Calculated properties

r²SCAN+rVV10 with HSE06 band edges gives the Co_Al defect in ordered Ga0.5Al0.5Sb in P-4m2 (ordered alloy) (remark: this method missed its lab check) a most positive stable charge state of 0.00 e and a minimum stable charge state of -1 e.

hybrid DFT (HSE06) predicts that Al substituting for Mo adjacent to V_S in free-standing monolayer 2H-MoS2 has a maximum stable charge state of 1 e and a lowest stable charge state of -1 e.

DD-RSH-CAM gives the Ca_Te defect in paratellurite (TeO2) (remark: a further charge may be stable) a most positive stable charge state of 0.00 e and a minimum stable charge state of -2 e.

r²SCAN with HSE06 band edges predicts that the H_S defect in sphalerite (ZnS) (remark: this method missed its lab check) has a most positive stable charge state of 1 e and a minimum stable charge state of -1 e.

hybrid DFT (HSE06) gives interstitial H in InAl3As4 in P-43m (an ordered alloy) (remark: a lower state may be missing) a most positive stable charge state of 1 e and a minimum stable charge state of -1 e.

DD-RSH-CAM predicts that interstitial As in HfSiO4 in I41/amd (remark: a lower state may be missing; a further charge may be stable; this method missed its lab check) has a most positive stable charge state of 5 e.

DD-RSH-CAM gives the Se_As defect in ordered In0.75Al0.25As in P-43m (ordered alloy) (remark: this method missed its lab check) a most positive stable charge state of 1 e and a minimum stable charge state of 0.00 e.

r²SCAN with HSE06 band edges predicts that the Cu_Al defect in luzonite Ga0.75Al0.25As in P-43m (ordered alloy) (remark: this method missed its lab check) has a most positive stable charge state of 0.00 e and a minimum stable charge state of -2 e.

hybrid DFT (HSE06) gives the Ce_Sn defect in romarchite (SnO) (remark: a further charge may be stable; this method missed its lab check) a most positive stable charge state of 1 e and a minimum stable charge state of 0.00 e.

r²SCAN with HSE06 band edges gives the Ru_Al defect in ordered AlSb0.125As0.875 in F-43m (ordered alloy, 16e site, 3 As + 1 Sb neighbours at a mean 2.49 Å) a most positive stable charge state of 1 e and a minimum stable charge state of -1 e.

hybrid DFT (HSE06) predicts that the Zr_Mg defect in ordered Mg0.75Cd0.25Te in P-43m (ordered alloy) has a most positive stable charge state of 2 e and a minimum stable charge state of 0.00 e.

hybrid DFT (HSE06) predicts that the Pd_Hf defect in ordered Hf0.5Zr0.5O2 in P-1 (ordered alloy) (remark: a further charge may be stable) has a most positive stable charge state of 0.00 e and a minimum stable charge state of -4 e.

hybrid DFT (HSE06) predicts that interstitial Zn in InAl3P4 in P-43m (an ordered alloy) (remark: a lower state may be missing; a further charge may be stable; this method missed its lab check) has a most positive stable charge state of 2 e and a minimum stable charge state of 0.00 e.

r²SCAN+rVV10 with HSE06 band edges gives Se on Sb's site in AlSb in F-43m (remark: this method missed its lab check) a most positive stable charge state of 1 e and a minimum stable charge state of 0.00 e.

r²SCAN+rVV10 with HSE06 band edges predicts that the Co_i defect in α-As2Se3 (remark: a lower state may be missing; a further charge may be stable) has a most positive stable charge state of 2 e.

hybrid DFT (HSE06) predicts that the Ru_i defect in ordered In0.5Al0.5P in P-4m2 (remark: a lower state may be missing; this method missed its lab check) has a most positive stable charge state of 2 e.

hybrid DFT (HSE06) gives interstitial Pt in MgZnSe2 in P-4m2 (an ordered alloy) (remark: a lower state may be missing; this method missed its lab check) a most positive stable charge state of 2 e and a minimum stable charge state of 0.00 e.

hybrid DFT (HSE06) gives the Br_S defect in greenockite (CdS) (remark: this method missed its lab check) a most positive stable charge state of 1 e and a minimum stable charge state of 0.00 e.

hybrid DFT (HSE06) predicts that the Mn_i defect in β-MoSi2 in P6222 (remark: a lower state may be missing; a further charge may be stable; this method missed its lab check) has a most positive stable charge state of 0.00 e.

DD-RSH-CAM gives the Ir_Zn defect in ZnTe (remark: a charge may not be stable) a most positive stable charge state of 2 e and a minimum stable charge state of -2 e.

hybrid DFT (HSE06) gives the O_i defect in orthorhombic Sb2Se3 in Pnma (remark: a lower state may be missing; this method missed its lab check) a most positive stable charge state of 2 e and a minimum stable charge state of -2 e.

hybrid DFT (HSE06) predicts that Re on Zn's site in Zn4SeS3 in P-43m (an ordered alloy) (remark: a charge may not be stable) has a most positive stable charge state of 3 e and a minimum stable charge state of -1 e.

r²SCAN with HSE06 band edges predicts that B on O's site in wurtzite ZnO in P63mc (remark: a further charge may be stable) has a most positive stable charge state of 5 e.

DD-RSH-CAM gives the P_Pb defect in B1 PbSe (remark: this method missed its lab check) a most positive stable charge state of 1 e and a minimum stable charge state of 0.00 e.

r²SCAN+rVV10 with HSE06 band edges gives the La_Sb defect in stibnite Sb2S3 in Pnma (Wyckoff position 4c, coordinated by 6 S at an average distance of 2.84 Å) (remark: a lower state may be missing; a further charge may be stable) a most positive stable charge state of 2 e.

DD-RSH-CAM predicts that the Pd_i defect in yttrium aluminum garnet (Y3Al5O12) (remark: a lower state may be missing; a further charge may be stable; the carriers may be the host's own; a charge may not be stable; this method missed its lab check) has a most positive stable charge state of 4 e.

hybrid DFT (HSE06) gives the Sr_La defect in A-type La2O3 (remark: not checked against measurements) a most positive stable charge state of 2 e.

r²SCAN+rVV10 with HSE06 band edges gives the Ge_As defect in ordered AlSb0.75As0.25 in P-43m (ordered alloy) (remark: this method missed its lab check) a most positive stable charge state of 0.00 e and a minimum stable charge state of -1 e.

r²SCAN with HSE06 band edges predicts that the Mn_Zr defect in ordered PbZr0.5Ti0.5O3 in R3m (remark: a charge may not be stable; a further charge may be stable; this method missed its lab check) has a most positive stable charge state of 3 e.

r²SCAN with HSE06 band edges gives the Al_Y defect in C-type Y2O3 (at the 8a Wyckoff position with 6 O nearest neighbours, average distance 2.28 Å) (remark: a further charge may be stable) a most positive stable charge state of 1 e.

r²SCAN with HSE06 band edges gives the I_As defect in ordered Ga0.875Al0.125As in F-43m (ordered alloy, 16e site, 1 Al + 3 Ga neighbours at a mean 2.45 Å) (remark: a further charge may be stable) a most positive stable charge state of 2 e and a minimum stable charge state of 0.00 e.

hybrid DFT (HSE06) gives the Rh_Ga defect in GaSb (remark: a lower state may be missing) a most positive stable charge state of 0.00 e.